We ran r2SCAN+U+rVV10 on V₅MnCl₁₂ in #12 and found that its maximum local magnetic moment is 4.47 μB, its saturation magnetization is 0.00 T and its E(lowest non-FM order) − E(FM) is -24 meV per magnetic atom.
We ran PBEsol on BaVO3 in P63/mmc (remark: the magnetic order is undecided) and found that its maximum local magnetic moment is 0.66 μB, its saturation magnetization is 0.16 T, its magnitude of the spin polarisation P at the Fermi energy is 61 % and its E(lowest non-FM order) − E(FM) is 0.0 meV per magnetic atom.
We ran r2SCAN+U on RhCrFeO₄ in #74 and found that its maximum local magnetic moment is 3.32 μB, its saturation magnetization is 0.15 T and its E(lowest non-FM order) − E(FM) is -26 meV per magnetic atom.
We ran r2SCAN+rVV10 on Ag2CoSnS4 in I-4 and found that its maximum local magnetic moment is 2.29 μB, its saturation magnetization is 0.00 T and its E(lowest non-FM order) − E(FM) is -14 meV per magnetic atom.